According to HSE06, LiCs2I3 (Cmcm) has a computed minimum direct band gap of 4.94 eV. At the optB86b-vdW level, HgP2 (P63mc) shows a computed minimum direct band gap of 0.96 eV.